Calculated properties

At the r2SCAN+rVV10 level, Rb2AsTe3 (No. 3) shows a magnetic moment of 0.00 μB/atom.
At the r2SCAN+rVV10 level, BeMnAs (No. 62) shows a magnetic moment of 0.00 μB/atom.
At the r2SCAN+rVV10 level, KNa2Au3Se3 (P21/m) shows a magnetic moment of 0.00 μB/atom.
At the DFT (r2SCAN) level, Al2MgSiP4 (No. 36) shows a magnetic moment of 0.00 μB/atom.